Calculated properties

Task: estimate the harmonic transition-state theory on RPBE//rev-vdW-DF2 result for NH$_{3}$(a) → NH$_{2}$(a) + H(a) on RhAl(110)-Al/Rh.
Answer: lg(k$_{fwd}$/s⁻¹) at 200 °C 1.9, lg(k$_{fwd}$/s⁻¹) at 300 °C 3.8, lg(k$_{fwd}$/s⁻¹) at 400 °C 5.1, log10 of the reverse rate coefficient in s⁻¹ per surface site at 300 °C, for unit coverages of the reacting species 4.1 and log10 of the probability of reaction per surface impingement from the gas at 300 °C -8.4

Task: estimate the HSE06 on r2SCAN geometries result for a Zn atom (bonded to 4 O; 3.58 Å from the defect) (the higher in coupling of 2 such) at interstitial H (charge -1; as H on metal; nearest metals Zn at 1.7 Å, Zn at 1.7 Å, Zn at 2.6 Å, Zn at 2.6 Å and Zn at 2.7 Å) in amorphous In-Zn oxide (In:Zn = 1:3) (remark: such values missed their lab check; a learned potential made the glass; usually not the lowest form at this charge).
Answer: zinc-67 quadrupolar coupling C_Q -15.1 MHz

Task: estimate the r2SCAN-D4//PBE0-D3(BJ) result for the gas-phase reaction ZnI2 + H2O → ZnI(OH) + HI (remark: not checked against measurements).
Answer: molar enthalpy of reaction, Δ_rH_m, at 298 K 107.1 kJ/mol

Q: What does ωB97M-V//ωB97X-D3(BJ) give for WOF$_{4}$ + SiH$_{4}$ → W(SiH$_{3}$)(OH)F$_{4}$ (addition, gas phase) (remark: not checked against measurements)?
A: The H(products) − H(reactants) at 298 K is 108.2 kJ/mol, the Δ$_{r}$G(100 °C, 1 bar) is 153.5 kJ/mol, the Δ$_{r}$G(200 °C, 1 bar) is 165.8 kJ/mol, the Δ$_{r}$G(300 °C, 1 bar) is 177.9 kJ/mol and the Δ$_{r}$G(400 °C, 1 bar) is 189.8 kJ/mol.